Computed values

- In-Ga-Zn oxide (amorphous, 1:4:1 metal atomic ratio), Ga atom (bonded to 4 O; 3.79 Å from the defect) at an O vacancy (charge 0; the missing O was bonded to 1 Ga and 2 Zn; nearest metals Zn at 1.5 Å, Ga at 1.7 Å, Zn at 1.9 Å, Ga at 3.2 Å and In at 3.6 Å): LAK on r2SCAN geometries (remark: such values missed their lab check; a learned potential made the glass; includes a lasting rearrangement of the glass) quadrupole coupling C_Q of ⁷¹Ga 10.1 MHz
- amorphous oxide of In and Ga in the atomic ratio 1:5, Ga atom (bonded to 4 O; 3.72 Å from the defect) at interstitial H (charge +1; as a hydroxyl; nearest metals Ga at 2.4 Å, Ga at 2.6 Å, Ga at 2.7 Å, In at 2.8 Å and In at 2.9 Å): HSE06 on r2SCAN geometries (remark: such values missed their lab check; a learned potential made the glass) quadrupole coupling C_Q of ⁷¹Ga 33.7 MHz